Computed values

Within DFT (HSE06), Ni₄O₈Zn (space group R3̄m) is found to have an energy gap E_g of the HSE06 starting point for one-shot GW of 1.50 eV.
Within r2SCAN meta-GGA, Hf₅Os₄Ta (space group P4/mmm) is found to have a volume of 18 Å3/atom.